According to ωB97M-V//r2SCAN+rVV10, the reaction C5H15N2Si* + H* → CH4 + C4H12N2Si* at a full inhibitor layer of tris(dimethylamino)(methyl)silane (bound by SiMe(NMe2)3 + H* → SiC5H15N2* + C2H7N; 1.8 per nm²) on non-crystalline Al₂O₃ with 7.2 surface OH groups per square nanometer (supercell area of 1.11 nm²) (remark: r2SCAN+rVV10 missed its lab check on layers' densities and losses; one patch of a glass that a learned potential made; the slab has a lower form) has an activation barrier of 1.75 eV, a reaction energy excluding product desorption of -0.45 eV, an E_rxn, separated final state of -0.19 eV and a desorption energy of the gaseous by-product of 0.26 eV.